Relaxed structures from a DFT study of SiCl4 adsorbed on Si-terminated C54-TiSi2(111) precovered with 10.3 Cl per nm²

They can include metastable forms and reference structures, such as a clean host or a free molecule. Learned potentials proposed many of the starting structures, and made any amorphous part.

A slab (Cl18Si49Ti24), relaxed in rev-vdW-DF2 with the first 30 atoms held:
91
Lattice="11.8869 0 0 -3.2621 11.4608 0 0 0 27.5" pbc="T T F"
Si 0.07 2.651 6
Si 6.014 2.651 6
Si 2.945 6.471 6
Si 8.889 6.471 6
Si -0.123 10.292 6
Si 5.82 10.292 6
Si 3.042 1.896 6.934
Si 8.986 1.896 6.934
Si -0.026 5.716 6.934
Si 5.917 5.716 6.934
Si 2.849 9.536 6.934
Si 8.792 9.536 6.934
Ti 5.072 0.384 7.256
Ti 11.016 0.384 7.256
Ti 2.004 4.204 7.256
Ti 7.947 4.204 7.256
Ti -1.065 8.024 7.256
Ti 4.879 8.024 7.256
Ti -0.968 3.448 8.19
Ti 4.975 3.448 8.19
Ti 1.907 7.269 8.19
Ti 7.85 7.269 8.19
Ti -1.162 11.089 8.19
Ti 4.782 11.089 8.19
Si 1.062 1.936 8.512
Si 7.005 1.936 8.512
Si 3.937 5.757 8.512
Si 9.88 5.757 8.512
Si 0.868 9.577 8.512
Si 6.812 9.577 8.512
Si 3.971 1.219 9.428
Si 9.964 1.202 9.411
Si 0.936 5.016 9.436
Si 6.866 4.99 9.434
Si -2.151 8.868 9.395
Si 3.759 8.862 9.471
Si -0.204 7.302 9.642
Si 8.886 3.446 9.715
Si 2.916 3.469 9.71
Si 5.745 7.337 9.677
Si 8.673 11.096 9.684
Si 2.691 11.165 9.662
Si -0.247 10.317 10.548
Si -0.029 2.665 10.579
Si 2.907 6.526 10.682
Si 8.886 6.514 10.703
Si 5.832 10.377 10.691
Si 5.997 2.715 10.811
Ti 7.778 8.773 10.983
Ti 1.99 1.143 11.104
Ti 8.022 1.253 11.084
Ti -1.093 4.909 11.071
Ti 4.835 4.978 11.061
Ti 1.781 8.844 11.261
Si 6.755 6.4 11.755
Si 0.767 6.474 11.824
Ti 4.933 0.314 11.938
Ti 10.934 0.352 11.907
Ti 1.827 4.127 11.941
Ti 7.914 4.152 11.938
Ti -1.2 8.042 11.904
Si 3.808 10.441 11.895
Si 3.922 2.679 12.02
Ti 4.754 8.103 11.975
Si -2.198 10.325 12.11
Si 10.056 2.652 12.231
Si 0.497 2.215 13.12
Si 0.008 10.147 13.086
Cl 6.916 8.017 13.334
Si 10.247 5.28 13.515
Cl 2.779 8.056 13.454
Si 7.585 1.222 13.645
Si 4.425 5.081 13.636
Si 5.045 10.45 14.059
Cl 2.264 4.88 14.226
Cl 8.088 4.979 14.214
Cl -1.72 7.409 14.205
Cl 7.169 10.947 14.211
Cl 5.58 0.431 14.311
Cl 4.993 3.311 14.665
Cl 1.023 1.621 15.074
Cl 4.956 6.378 15.218
Cl -0.091 10.063 15.196
Cl -0.836 4.526 15.284
Cl 8.222 2.058 15.47
Cl 4.68 9.72 15.956
Cl 1.679 7.136 16.862
Cl -1.43 7.715 17.91
Si 0.546 7.871 18.385
Cl 1.024 9.823 18.702
Cl 0.914 6.797 20.075

A slab (Cl18Si49Ti24), relaxed in rev-vdW-DF2 with the first 30 atoms held:
91
Lattice="11.8869 0 0 -3.2621 11.4608 0 0 0 27.5" pbc="T T F"
Si 0.07 2.651 6
Si 6.014 2.651 6
Si 2.945 6.471 6
Si 8.889 6.471 6
Si -0.123 10.292 6
Si 5.82 10.292 6
Si 3.042 1.896 6.934
Si 8.986 1.896 6.934
Si -0.026 5.716 6.934
Si 5.917 5.716 6.934
Si 2.849 9.536 6.934
Si 8.792 9.536 6.934
Ti 5.072 0.384 7.256
Ti 11.016 0.384 7.256
Ti 2.004 4.204 7.256
Ti 7.947 4.204 7.256
Ti -1.065 8.024 7.256
Ti 4.879 8.024 7.256
Ti -0.968 3.448 8.19
Ti 4.975 3.448 8.19
Ti 1.907 7.269 8.19
Ti 7.85 7.269 8.19
Ti -1.162 11.089 8.19
Ti 4.782 11.089 8.19
Si 1.062 1.936 8.512
Si 7.005 1.936 8.512
Si 3.937 5.757 8.512
Si 9.88 5.757 8.512
Si 0.868 9.577 8.512
Si 6.812 9.577 8.512
Si 3.941 1.236 9.447
Si 9.943 1.186 9.429
Si 0.964 5.017 9.407
Si 6.895 5.011 9.438
Si -2.134 8.831 9.423
Si 3.799 8.833 9.435
Si 8.908 3.437 9.711
Si 2.931 3.494 9.704
Si -0.158 7.248 9.652
Si 5.773 7.273 9.717
Si 2.649 11.147 9.664
Si 8.636 11.091 9.684
Si -0.015 2.67 10.559
Si 8.848 6.488 10.645
Si -0.273 10.311 10.552
Si 5.997 2.74 10.686
Si 5.787 10.333 10.713
Si 2.906 6.573 10.818
Ti -1.025 4.976 10.975
Ti 4.851 5.002 11.034
Ti 7.715 8.721 10.954
Ti 1.745 8.835 11.017
Ti 7.98 1.181 11.101
Ti 2.002 1.14 11.212
Ti 10.94 0.368 11.947
Ti 1.847 4.176 11.909
Ti 7.972 4.157 11.927
Si 6.834 6.33 11.947
Ti -1.202 7.97 11.874
Si 3.639 10.335 11.863
Ti 4.841 0.34 12.032
Si 3.983 2.767 12.031
Ti 4.841 8.085 11.999
Si 0.822 6.528 12.062
Si -2.317 10.188 12.083
Si 10.067 2.746 12.228
Si 0.44 2.382 13.113
Si 6.757 1.771 13.151
Si 0.371 9.482 13.151
Si 9.67 5.478 13.302
Cl 6.946 8.057 13.333
Si 4.253 5.157 13.395
Cl 2.87 0.285 13.499
Si 8.956 0.578 13.503
Cl 1.428 5.516 13.983
Cl -2.071 7.511 14.144
Cl 4.744 10.036 14.102
Cl 8.504 10.702 14.055
Cl 7.118 3.572 14.234
Cl 4.066 7.127 14.305
Cl 5.695 0.652 14.641
Cl 10.287 4.617 15.123
Cl 0.917 9.158 15.146
Cl 0.819 2.259 15.186
Cl 4.096 4.046 15.165
Cl 9.207 1.215 15.474
Cl 7.141 6.445 16.418
Cl 6.897 3.42 17.798
Si 6.613 5.413 18.101
Cl 4.655 5.779 18.514
Cl 7.774 6.037 19.648

A slab (Cl18Si49Ti24), relaxed in rev-vdW-DF2 with the first 30 atoms held:
91
Lattice="11.8869 0 0 -3.2621 11.4608 0 0 0 27.5" pbc="T T F"
Si 0.07 2.651 6
Si 6.014 2.651 6
Si 2.945 6.471 6
Si 8.889 6.471 6
Si -0.123 10.292 6
Si 5.82 10.292 6
Si 3.042 1.896 6.934
Si 8.986 1.896 6.934
Si -0.026 5.716 6.934
Si 5.917 5.716 6.934
Si 2.849 9.536 6.934
Si 8.792 9.536 6.934
Ti 5.072 0.384 7.256
Ti 11.016 0.384 7.256
Ti 2.004 4.204 7.256
Ti 7.947 4.204 7.256
Ti -1.065 8.024 7.256
Ti 4.879 8.024 7.256
Ti -0.968 3.448 8.19
Ti 4.975 3.448 8.19
Ti 1.907 7.269 8.19
Ti 7.85 7.269 8.19
Ti -1.162 11.089 8.19
Ti 4.782 11.089 8.19
Si 1.062 1.936 8.512
Si 7.005 1.936 8.512
Si 3.937 5.757 8.512
Si 9.88 5.757 8.512
Si 0.868 9.577 8.512
Si 6.812 9.577 8.512
Si 3.972 1.158 9.436
Si 9.92 1.228 9.407
Si 6.893 5.006 9.435
Si 0.917 5.079 9.425
Si 3.804 8.847 9.421
Si -2.194 8.835 9.453
Si 8.62 11.164 9.643
Si 8.9 3.448 9.71
Si 2.871 3.514 9.673
Si -0.185 7.328 9.687
Si 5.749 7.253 9.71
Si 2.746 11.128 9.751
Si 0.034 2.798 10.583
Si 8.753 6.477 10.575
Si -0.154 10.268 10.642
Si 5.73 10.316 10.564
Si 6.099 2.683 10.732
Si 2.891 6.53 10.669
Ti 4.864 4.913 10.956
Ti -1.09 5.054 11.034
Ti 1.992 1.16 11.134
Ti 1.858 8.841 11.061
Ti 8.082 1.152 11.202
Ti 7.717 8.727 11.209
Si 3.97 2.615 11.722
Si -2.24 10.35 11.795
Ti 7.926 4.189 11.923
Ti 4.904 0.238 12.025
Ti 10.873 0.305 11.953
Ti 1.984 4.275 11.986
Si 0.836 6.511 12.037
Ti 4.74 7.931 12.008
Ti -1.249 7.979 11.957
Si 6.706 6.361 12.106
Si 10.055 2.759 12.185
Si 3.874 10.343 12.183
Si 0.387 2.162 13.026
Si 9.505 5.751 13.193
Si 6.068 10.024 13.154
Cl 2.85 0.304 13.405
Cl 4.092 4.12 13.378
Si 2.76 6.903 13.381
Cl 8.687 7.974 13.497
Si 1.644 9.155 13.595
Si 7.602 1.761 13.656
Cl 5.793 6.828 14.099
Cl 7.135 3.859 14.226
Cl 5.593 1.169 14.299
Cl -0.344 8.594 14.315
Cl -0.11 0.509 14.436
Cl 1.048 3.645 14.405
Cl 10.029 5.52 15.198
Cl 6.272 9.751 15.235
Cl 8.679 1.44 15.403
Cl 2.64 6.352 15.434
Cl 2.504 9.683 15.409
Cl 3.952 3.335 16.925
Cl 2.767 0.228 16.975
Si 3.953 1.571 17.948
Cl 5.854 0.853 18.059
Cl 3.224 1.877 19.822

A slab (Cl18Si49Ti24), relaxed in rev-vdW-DF2 with the first 30 atoms held:
91
Lattice="11.8869 0 0 -3.2621 11.4608 0 0 0 27.5" pbc="T T F"
Si 0.07 2.651 6
Si 6.014 2.651 6
Si 2.945 6.471 6
Si 8.889 6.471 6
Si -0.123 10.292 6
Si 5.82 10.292 6
Si 3.042 1.896 6.934
Si 8.986 1.896 6.934
Si -0.026 5.716 6.934
Si 5.917 5.716 6.934
Si 2.849 9.536 6.934
Si 8.792 9.536 6.934
Ti 5.072 0.384 7.256
Ti 11.016 0.384 7.256
Ti 2.004 4.204 7.256
Ti 7.947 4.204 7.256
Ti -1.065 8.024 7.256
Ti 4.879 8.024 7.256
Ti -0.968 3.448 8.19
Ti 4.975 3.448 8.19
Ti 1.907 7.269 8.19
Ti 7.85 7.269 8.19
Ti -1.162 11.089 8.19
Ti 4.782 11.089 8.19
Si 1.062 1.936 8.512
Si 7.005 1.936 8.512
Si 3.937 5.757 8.512
Si 9.88 5.757 8.512
Si 0.868 9.577 8.512
Si 6.812 9.577 8.512
Si 3.942 1.236 9.447
Si 9.942 1.187 9.43
Si 0.965 5.016 9.408
Si 6.893 5.01 9.438
Si -2.134 8.831 9.423
Si 3.799 8.833 9.435
Si 8.908 3.437 9.712
Si 2.934 3.493 9.707
Si -0.158 7.248 9.652
Si 5.773 7.272 9.716
Si 2.65 11.147 9.665
Si 8.636 11.091 9.683
Si -0.014 2.671 10.559
Si 8.847 6.489 10.644
Si -0.272 10.312 10.552
Si 5.992 2.738 10.69
Si 5.786 10.334 10.713
Si 2.905 6.572 10.815
Ti -1.026 4.977 10.974
Ti 4.852 5.003 11.036
Ti 7.715 8.721 10.953
Ti 1.745 8.836 11.018
Ti 7.98 1.182 11.103
Ti 2.002 1.14 11.211
Ti 10.94 0.368 11.945
Ti 1.848 4.176 11.909
Ti 7.97 4.156 11.928
Si 6.835 6.331 11.948
Ti -1.203 7.969 11.875
Si 3.639 10.336 11.864
Ti 4.842 0.342 12.033
Si 3.982 2.77 12.039
Ti 4.839 8.083 11.993
Si 0.822 6.528 12.062
Si -2.317 10.188 12.082
Si 10.067 2.747 12.227
Si 0.441 2.382 13.112
Si 6.763 1.773 13.155
Si 0.369 9.482 13.152
Si 9.665 5.487 13.295
Cl 6.943 8.06 13.329
Si 4.251 5.161 13.4
Cl 2.869 0.285 13.499
Si 8.958 0.575 13.505
Cl 1.429 5.512 13.983
Cl -2.077 7.514 14.145
Cl 4.749 10.044 14.109
Cl 8.504 10.703 14.054
Cl 7.122 3.571 14.245
Cl 4.053 7.143 14.292
Cl 5.693 0.653 14.639
Cl 10.293 4.617 15.108
Cl 0.91 9.159 15.148
Cl 0.823 2.261 15.184
Cl 4.112 4.079 15.188
Cl 9.223 1.217 15.472
Cl 6.987 6.527 16.421
Cl 7.772 3.647 17.888
Si 7.765 5.67 18.106
Cl 9.658 6.352 18.394
Cl 6.602 6.179 19.696

A slab (Cl14Si48Ti24), relaxed in rev-vdW-DF2 with the first 30 atoms held:
86
Lattice="11.8869 0 0 -3.2621 11.4608 0 0 0 27.5" pbc="T T F"
Si 0.07 2.651 6
Si 6.014 2.651 6
Si 2.945 6.471 6
Si 8.889 6.471 6
Si -0.123 10.292 6
Si 5.82 10.292 6
Si 3.042 1.896 6.934
Si 8.986 1.896 6.934
Si -0.026 5.716 6.934
Si 5.917 5.716 6.934
Si 2.849 9.536 6.934
Si 8.792 9.536 6.934
Ti 5.072 0.384 7.256
Ti 11.016 0.384 7.256
Ti 2.004 4.204 7.256
Ti 7.947 4.204 7.256
Ti -1.065 8.024 7.256
Ti 4.879 8.024 7.256
Ti -0.968 3.448 8.19
Ti 4.975 3.448 8.19
Ti 1.907 7.269 8.19
Ti 7.85 7.269 8.19
Ti -1.162 11.089 8.19
Ti 4.782 11.089 8.19
Si 1.062 1.936 8.512
Si 7.005 1.936 8.512
Si 3.937 5.757 8.512
Si 9.88 5.757 8.512
Si 0.868 9.577 8.512
Si 6.812 9.577 8.512
Si 3.972 1.159 9.436
Si 9.92 1.228 9.407
Si 6.892 5.006 9.435
Si 0.918 5.079 9.425
Si 3.805 8.847 9.42
Si -2.193 8.835 9.452
Si 8.62 11.164 9.643
Si 8.9 3.447 9.709
Si 2.873 3.514 9.674
Si -0.185 7.328 9.686
Si 5.749 7.253 9.709
Si 2.745 11.129 9.752
Si 0.036 2.799 10.582
Si 8.754 6.477 10.573
Si -0.153 10.271 10.643
Si 5.729 10.316 10.564
Si 6.098 2.682 10.733
Si 2.892 6.53 10.671
Ti 4.864 4.913 10.957
Ti -1.09 5.054 11.034
Ti 1.993 1.16 11.137
Ti 1.858 8.842 11.057
Ti 8.081 1.151 11.203
Ti 7.718 8.727 11.207
Si 3.97 2.615 11.727
Si -2.24 10.35 11.795
Ti 7.927 4.189 11.919
Ti 4.903 0.237 12.03
Ti 10.873 0.305 11.953
Ti 1.985 4.275 11.986
Si 0.84 6.513 12.037
Ti 4.741 7.93 12.007
Ti -1.248 7.978 11.956
Si 6.708 6.361 12.103
Si 10.055 2.758 12.18
Si 3.872 10.34 12.182
Si 0.386 2.163 13.024
Si 9.505 5.752 13.191
Si 6.067 10.024 13.152
Cl 2.851 0.297 13.417
Cl 4.09 4.113 13.388
Si 2.764 6.894 13.388
Cl 8.686 7.975 13.493
Si 1.645 9.139 13.594
Si 7.598 1.758 13.657
Cl 5.796 6.829 14.095
Cl 7.141 3.859 14.221
Cl 5.592 1.172 14.311
Cl -0.345 8.581 14.311
Cl -0.114 0.512 14.435
Cl 1.041 3.65 14.403
Cl 10.025 5.521 15.197
Cl 6.274 9.749 15.231
Cl 8.674 1.435 15.404
Cl 2.657 6.335 15.438
Cl 2.494 9.678 15.412
